Task: estimate the CCSD(T)//ωB97X-D3(BJ) result for the gas-phase dissociative electron attachment e⁻ + tBuNHNH2 → tBu⁻ + N2H3 (parent molecule: tert-butylhydrazine) (remark: not checked against measurements).
Answer: E_th (thermochemical, 0 K) 2.83 eV

Q: What does PBE0-D3(BJ)//ωB97X-D3(BJ) give for the gas-phase ion-pair formation e⁻ + HfOF → HfF⁺ + O⁻ + e⁻ (remark: not checked against measurements)?
A: The E_th (thermochemical, 0 K) is 13.05 eV.

Q: What does PBE0-D3(BJ)//ωB97X-D3(BJ) give for the gas-phase ion-pair formation e⁻ + SnMe3(OiPr) → SnMe2(OiPr)⁺ + CH3⁻ + e⁻ (remark: not checked against measurements)?
A: The E_th (thermochemical, 0 K) is 9.28 eV.

Q: What does ωB97M-V//ωB97X-D3(BJ) give for the gas-phase dissociative ionization e⁻ + MoCpCl(CO) → MoCpCl + CO⁺ + 2 e⁻ (remark: not checked against measurements)?
A: The E_th (thermochemical, 0 K) is 15.47 eV.